1. rhombohedral Y₃Ga₄Se (space group R3̄m), spin-orbit: if heavy: DFT (r2SCAN) minimum over directions of the phonon-limited resistivity ρ at room temperature (r2SCAN, with SOC correction if any) 33.76 μΩ cm, ratio of worst-direction to best-direction resistivity in r2SCAN, after any SOC correction 1.02, Ziman resistivity ρe-ph at T = 77 K (r²SCAN plus SOC correction, if any) 5.82 μΩ cm, temperature coefficient of the phonon-limited resistivity at room temperature (r2SCAN, with any spin-orbit correction) 0.356 % per K, τ_Drude(300 K) 12.4 fs, intraband plasma energy at the r2SCAN level 3.40 eV
2. cubic LiPdAg₆ (space group Fm3̄m), spin-orbit: if heavy: DFT (r2SCAN) minimum over directions of the phonon-limited resistivity ρ at room temperature (r2SCAN, with SOC correction if any) 3.75 μΩ cm, ratio of worst-direction to best-direction resistivity in r2SCAN, after any SOC correction 1.00, Ziman resistivity ρe-ph at T = 77 K (r²SCAN plus SOC correction, if any) 0.68 μΩ cm, temperature coefficient of the phonon-limited resistivity at room temperature (r2SCAN, with any spin-orbit correction) 0.355 % per K, τ_Drude(300 K) 34.5 fs, intraband plasma energy at the r2SCAN level 6.15 eV